DFT results

compound & symmetry & case & functional & remark & result \\
\hline
inverse perovskite AlTi$_3$N & - & (100) surface plane & r2SCAN meta-GGA & - & r²SCAN adsorption energy of F -2.369 eV \\
InBe$_{16}$Ge$_{15}$As$_{32}$ & P$\bar{4}$, tetragonal & - & r2SCANh & - & E$_f$ -0.3 eV per atom \\
BaTe$_2$O$_6$ & Cmcm, orthorhombic & - & HSE06 hybrid DFT & - & HSE06 Fermi surface complexity factor for electrons 1.1; HSE06 conduction-band effective mass in the light-mass direction 0.67 m_e; HSE06 electron effective mass along the heaviest direction 1.56 m_e; smallest HSE06 direct gap between the first and second conduction bands near the band edge 1.5 eV; assured Fermi surface complexity factor for electrons from HSE06 1.1; assured electron density-of-states effective mass (HSE06) 1.13 m_e \\
Ru$_3$MnCu$_3$CaO$_{12}$ & R$\bar{3}$, rhombohedral & V$_{\mathrm{O}}^{0}$ center, O-rich growth conditions & r2SCAN meta-GGA & - & energy of formation 3.3 eV \\
Sc$_5$Si$_3$ & P6$_3$/mcm, hexagonal & F$_{\mathrm{i}}$ center & r2SCAN meta-GGA & - & binding energy for single-F insertion 5.40 eV; ΔV$_{rel}$(F_i) -2.4 Å3; net spin moment change of the simulation cell after inserting one fluorine atom 0.00 Bohr magnetons \\
KGdC$_2$O$_6$ & C2/c, monoclinic & (001) surface plane & r2SCAN meta-GGA & - & surface formation energy 0.4 J m⁻² \\
Ni3Cu & I4/mmm & double counting: fixed, kelvin: 600 & r2SCAN+DMFT at 600 K with a fixed double counting, paramagnetic & - & band gap of the paramagnetic state from DMFT 0.0 eV \\
BiZr$_2$Sc & Cmcm, orthorhombic & - & r2SCAN+rVV10 & - & magnetization M 0.0 μB/atom \\
PdNiAs & P$\bar{6}$2m, hexagonal & (11$\bar{2}$1) surface plane, spin-restricted & r2SCAN meta-GGA & - & surface formation energy 0.8 J m⁻² \\
Li2Mn5F12 & C2/m & - & r2SCAN+U & the magnetic order is undecided & maximum magnetic moment on an individual atom 4.28 Bohr magnetons; volume magnetization μ$_{0M}$ 0.00 T; magnetic energy difference ΔE = E$_{other}$ − E$_{FM}$ (lowest-energy other order) -9 meV per magnetic atom \\
Al$_3$LaSrO$_7$ & Cmm2, orthorhombic & Cl$_{\mathrm{i}}$ center & the study of a defect (r2SCAN, against HSE06's band edges) & - & ΔH$_f$ of the defect at E$_F$ = E$_{VBM}$ + E$_g$/2 in its most favorable growth limit 2.30 eV; chlorine interstitial defect formation energy relative to the pure element, with the Fermi level at midgap 0.62 eV \\
Zr15WO32 & P1 & - & r2SCAN meta-GGA & the magnetic order is undecided & maximum magnetic moment on an individual atom 0.87 Bohr magnetons; volume magnetization μ$_{0M}$ 0.04 T; magnetic energy difference ΔE = E$_{other}$ − E$_{FM}$ (lowest-energy other order) 0.0 meV per magnetic atom \\
IrNb$_2$Te$_6$ & P$\bar{3}$1m, trigonal & (0001) surface plane & r2SCAN+rVV10 & - & vacuum work function 4.5 eV \\
GaTa$_3$C$_2$ & P6$_3$/mmc, hexagonal & - & r2SCAN meta-GGA & - & crystallographic density D$_x$ 13.44 g/cc; energy relative to competing phases -7 meV atom⁻¹; atomisation energy per atom 7.63 eV per atom; D(E$_F$) 0.08 per eV per atom \\
Ruddlesden-Popper SnBa$_2$O$_4$ & I4/mmm, tetragonal & - & r2SCAN+rVV10, harmonic & - & min ω$_{opt}$(Γ) (r2SCAN, < 0 if imaginary) 94 1/cm; r2SCAN wavenumber of the highest optical mode at Γ excluding the non-analytical term 623 1/cm; lowest cell-doubling phonon frequency (r2SCAN, negative if imaginary) 48 1/cm; r2SCAN most negative phonon frequency (0 if no imaginary modes) 0 1/cm; highest r2SCAN phonon frequency 724 1/cm; average phonon frequency (r2SCAN) 269 1/cm \\
LaBi3Te6 & P21/m & - & r2SCAN+rVV10 & with spin-orbit coupling & energy relative to competing phases 31 meV atom⁻¹ \\